Calculated properties

With r²SCAN, we obtain for polar orthorhombic (Pca21) Hf0.5Zr0.5O2 with Mg on 3.12% of the cation sites and W on 3.12% of the cation sites (zero stress, one Hf15Zr15MgWO64 SQS supercell, coherent switching path through the t-phase) (remark: the same calculation in r2SCAN+rVV10 missed its lab check; the tetragonal structure is no minimum here, so the path may pass by others; real films switch at far lower fields) an E_c (intrinsic, max. path slope, forward) of 11.4 MV/cm and an E_c,int from the path's maximum slope, backward direction of 11.1 MV/cm. Calculations on one impact of a neutral 50 eV Ar atom on β-Si3N4(0001) functionalized with 6.0 F/nm² and 6.0 NH/nm² (normal incidence, impact parameter 0.15 Å to H (0.7 Å above the top) and 0.52 Å to N (0.2 Å below the top), slab at 0 K, at the instant of peak force on the projectile) with RPBE on r2SCAN geometries (remark: not checked against measurements; one trajectory, not a mean) yield a PE vs. resting slab + distant projectile of 12.17 eV. With r²SCAN, we obtain for a Hf–Cl defect pair (Hf_Zr–Cl_O) in baddeleyite (zirconia) (charge +1, on the O site with 3 Zr at 2.05 to 2.16 Å, atom: Cl with 1 Hf at 2.42 Å, 4 Zr at 2.43 to 3.30 Å and 9 O at 2.65 to 3.07 Å, part of the defect) a ground-state q_Bader(Cl) of -0.68 e. With r²SCAN, we obtain for a Ga atom (bonded to 4 O; 3.28 Å from the defect) at interstitial H (charge -1; as a hydroxyl; nearest metals Zn at 2.3 Å, Zn at 2.5 Å, Zn at 2.5 Å, Zn at 2.6 Å and Ga at 2.9 Å) in amorphous InGaZnO_x (In/Ga/Zn molar ratio 1/1/4) (remark: such values missed their lab check; a learned potential made the glass; it may ionize in a larger cell; metals trap two of the electrons, and in HSE06 such forms are almost never as stable as charge +1; includes a lasting rearrangement of the glass) a nuclear quadrupole coupling constant C_Q of ⁷¹Ga of 21.9 MHz and an EFG asymmetry parameter η of 0.67. With RPBE, we obtain for an ordered substitutional alloy with Te occupying 1/16 of the Si sites in silicon (Si) (space group No. 227) (Si15Te (R3m), uncharged cell, pure shear stress on (111) along [11-2], other stresses zero) (remark: not checked against measurements; another distortion may set in much earlier; the structure may change to another form before the highest stress; the cell distorts with no load, and only one orientation of that was followed; a metastable form, as the cell has a lower one with no load; earlier instabilities weren't tested; the guest probably rearranges at a first, lower peak) an ideal shear strength (a later, higher peak of the true stress) of 6.10 GPa. With RPBE-D3(0) on r2SCAN+rVV10 geometries, we obtain for one H2O molecule on free-standing graphene with a four-atom hole (one C and its three neighbours) (remark: r2SCAN+rVV10 missed its lab check on the few such cases measured; partly strain, at r2SCAN+rVV10's lattice constant) a permeation TS energy (gas-phase reference) of 3.50 eV. With r2SCAN+rVV10 on rev-vdW-DF2 geometries, we obtain for an ordered monolayer of the phosphonic acid C2H7O3P (R-PO(OH)2 → RPO3H* + ½ H2, R = ethyl) on adsorbate-free Al(111) surface (remark: this kind of calculation missed its lab check) a SAM packing density with the lowest energy per adsorbate (3.63 vs 4.15 vs 4.84) of 3.63 molecules/nm². With r2SCAN+rVV10 with HSE06 band edges, we obtain for Nb on Al's site in AlSb (space group F-43m) (remark: spin-orbit coupling matters here, and is left out; less sure for a partly filled d or f shell; a charge may not be stable) a (1-/2-) CTL above the VBM of 1.69 eV and a (1-/2-) CTL below the CBM of 0.07 eV. Calculations on an In atom (bonded to 6 O; 3.37 Å from the defect) at an O vacancy (charge 0; the missing O was bonded to 2 In and 1 Ga; nearest metals Ga at 1.6 Å, In at 2.0 Å, In at 2.6 Å, In at 3.1 Å and In at 3.4 Å) in amorphous In-Ga-O with In:Ga = 2:1 with HSE06 on r2SCAN geometries (remark: such values missed their lab check, which had only other elements; a learned potential made the glass) yield a nuclear quadrupole interaction constant C_Q(¹¹⁵In) of -194 MHz. With r²SCAN, we obtain for an H atom (neighbours Ga at 1.68 Å (which has 3 O), Ga at 1.71 Å (3 O); nearest O at 2.48 and 2.65 Å) at an O vacancy holding one H (charge +1; as H on metal; the missing O was bonded to 3 Ga; nearest metals Ga at 1.9 Å, Ga at 1.9 Å, Ga at 2.2 Å, Ga at 3.2 Å and Ga at 3.4 Å) in glassy Ga2O3 (remark: such values missed their lab check, which had only other elements; a learned potential made the glass) a ²H quadrupole coupling C_Q (eQV_zz/h) of 0.075 MHz and an EFG asymmetry parameter η of 0.39. Calculations on the etch step (*O)2SiF2 + HF(g) + NH3(g) → (*O)SiF3 + *OH + NH3(g) (HF breaking the Si-O back bond, with NH3 as the proton's relay; once the site has reacted with 1 HF) on α-cristobalite SiO2(101) with 4.9 F per nm² (1.63 nm² cell) with HSE06-D3(BJ)//r2SCAN+rVV10 (remark: not checked against measurements) yield an E_coads (both molecules before reaction, negative when bound) of -1.00 eV, an energy of reaction for infinitely separated reactants and products of -0.25 eV, an energy of the separated products relative to the separated reactants for the best site found of -0.40 eV, an energy change on forming the adsorbed products from the separated reactants of -1.11 eV and a desorption energy of the gas-phase product of 0.86 eV. With GGA-PBEsol, we obtain for H interstitial at the (1/2)⟨110⟩ dislocation of 60° character in platinum (Pt) (space group No. 225) (1/2⟨110⟩(111) slip system, dislocation line along ⟨110⟩, one defect every 8.3 Å along the dislocation) a H nearest-neighbour distance in bulk of 1.84 angstrom and a Löwdin charge of H in the bulk of -0.10 e. Calculations on fluorine trapped by the aluminum vacancy in Ti2AlN (space group No. 194) (F coordinated by 3 Ti, vacancy formation energy included, F from HF releasing H2, removed Al referenced to elemental Al) with PBEsol on rescaled r2SCAN geometries (remark: not checked against measurements) yield a solution energy E_sol excluding zero-point energy of 1.62 eV and an energy of solution corrected for zero-point vibrations using r2SCAN frequencies of 1.57 eV. Calculations on the reaction Hf(C2H5)3* + F* → Hf vacancy + HfF(C2H5)3(g) at a top Hf atom (originally bonded to 6 F) on HfF4 surface with (-111) orientation (1.78 nm² supercell) with r2SCAN+rVV10 (remark: not checked against measurements) yield an energy cost of releasing the etch product from the surface into the gas phase of 2.42 eV. With transition-state theory on r2SCAN+rVV10, we obtain for the reaction Si-CH3 + H2S → Si-SH + CH4 of one molecule with one Si-CH3 bond in porous organosilicate glass (SiCOH) with two methyl groups to three Si (modelled as Si27C18O45H54) (at one 1.84 Å bond picked as typical, with the attacked Si bonded to O at 1.62, O at 1.62, O at 1.64 and C at 1.84 Å, and the leaving C to H at 1.09, H at 1.09, H at 1.09 and Si at 1.84 Å at angles of 111°, 111° and 111° to the bond) (remark: not checked against measurements; the glass is a bond-switching model; no tunnelling or back reaction) a log10(A/s⁻¹) at 25 °C (ZPE term included in A) of 12.7, a log10 of the rate constant in s⁻¹ from the pre-reaction complex at 400 °C of -7.2, a log₁₀ k_eff (effective rate per bond in s⁻¹, equilibrium with 1 bar gas, 400 °C) of -11.6, a log10(A/s⁻¹) at 400 °C (ZPE term included in A) of 12.1, a log10 of the rate constant in s⁻¹ from the pre-reaction complex at 900 °C of 0.9 and a log₁₀ k_eff (effective rate per bond in s⁻¹, equilibrium with 1 bar gas, 900 °C) of -4.2. With HSE, we obtain for a P–Be defect pair (P_C–Be_Si) in 4H-silicon carbide (4H polytype, charge 0, spin 1/2, on the hexagonal site of Si and the quasi-cubic site of C, about C1 symmetry, nucleus: Si with 4 C at 1.86 to 1.90 Å, 4.56 Å from the atom with the most spin) (remark: the isotropic part lacks core polarization) a weakest principal silicon-29 hyperfine coupling of -6.55 MHz, a ²⁹Si principal hyperfine coupling constant (intermediate in magnitude) of -6.87 MHz and a ²⁹Si A-tensor eigenvalue of greatest magnitude of -15.4 MHz.